First-principles data

MgCl2, sheet / DFT-PBEsol / avg. NN distance rNN 2.498 Å / thickness d from the bottommost to the topmost atom 2.744 Å / cell length a 3.616 Å / average of the 6 shortest interatomic distances from the Mg site 2.498 Å